DFT results

When a 3-atom Ni cluster on 4H-SiC(0001), with one H on each top Si atom (lowest form found, including any reaction with the surface) is calculated with rev-vdW-DF2 (remark: the same calculation in r2SCAN+rVV10 missed its lab check; it reacts with the surface, and a lower structure may well be missing; the program warned about an electronic state), the average energy per atom needed to remove all atoms of the cluster from the surface to vacuum as free atoms is 3.42 eV.
We ran PBEsol on 6-atom Nb nucleus on an Al(111) substrate (most favorable adsorption geometry found, cluster unreacted with the surface) (remark: the same calculation in r2SCAN+rVV10 missed its lab check; a larger cell may hold a lower, longer shape; rests on an intact structure that is metastable against reacting with the surface; the program warned about an electronic state) and found that its average energy per atom needed to remove all atoms of the cluster from the surface to vacuum as free atoms is 6.23 eV.
When a 5-atom Co cluster on bare monoclinic ZrO2(-111) (lowest form found, unreacted with the surface) is calculated with r2SCAN+rVV10 (remark: this method missed its lab check), the average energy per atom needed to remove all atoms of the cluster from the surface to vacuum as free atoms is 3.18 eV and the reaction energy for dissociation into adsorbed fragments of 3 and 2 atoms is 1.51 eV.
We ran rev-vdW-DF2 on Sn5/MoS2 monolayer, freestanding, with 1 in 16 top S atoms vacant (most favorable adsorption geometry found, cluster unreacted with the surface) (remark: the same calculation in r2SCAN+rVV10 missed its lab check; the program warned about an electronic state) and found that its average energy per atom needed to remove all atoms of the cluster from the surface to vacuum as free atoms is 3.05 eV.